First-principles data

We ran r2SCAN on ZrNi$_{5}$Si in No. 123 and found that its shear elastic modulus is 68.7 GPa, its E is 183 GPa, its Poisson ratio (ν) is 0.34, its theoretical density is 7.80 g/cm3, its bulk modulus −V(∂P/∂V) is 186 GPa and its A$_{U}$ is 0.08.
When Hf$_{3}$Zn$_{3}$C in No. 227 is calculated with r2SCAN, the shear elastic modulus is 93.6 GPa, the E is 231 GPa, the Poisson ratio (ν) is 0.23, the theoretical density is 11.3 g/cm3, the bulk modulus −V(∂P/∂V) is 145 GPa and the A$_{U}$ is 0.00.